crystal, symmetry, system, functional, calculated band gap [eV], measured
Cu₄RuTa, F4̄3m, -, HISS, 0.0, -
ordered Ge₁.₅Si₁.₅C₂, R3m, -, DFT-PBEsol, 0.0, -
Cu3Ge, Pm-3m, +2.25% shear strain between [001] and [110], hybrid DFT (HSE06), 0.0, -
Cu₄W₃NbTi₄, P1̄, at 2.5 GPa, hybrid DFT (HSE06), 0.0, -
Ga₂B₃N₃P₂, I4̄m2, at 3 GPa, hybrid DFT (HSE06), 0.0, -
carbon dioxide, Pbcn, at 6 GPa, EV93, 7.5, -
CuTa₆P₂, P6̄2m, -, WC, 0.0, -
Au₅CaSi₂, Immm, -, hybrid DFT (HSE06), 0.0, -
Ag2CuTiSe4, I-4, -, DFT (r2SCAN), 0.0, -
Zr₂W₂Se₃Te₅, P3m1, lattice fixed to that of W₂Mo₂Se₃Te₅, r²SCAN+rVV10, 0.0, -
elemental sulfur, P2₁/c, -, DFT (LDA), 2.4, "S (orthorhombic, Fddd): band gap 2.6 eV"
CF5NS2, P-1, +2% biaxial strain in the (100) plane, DFT (LDA), 3.3, -
Ti₃SrBa₂O₉, Pm, -, hybrid DFT (HSE06), 3.4, -
Mo₃S₅Te, P3m1, -, r²SCAN+rVV10, 0.0, -
ordered Hf₀.₇₅Zr₀.₂₅O₂, I4̄2m, "+2% biaxial strain parallel to (001), zero out-of-plane strain", HSE06@PBE, 6.1, -
Al₂Ir₂FeMnHf₂, P4̄m2, -, SCAN+rVV10, 0.0, -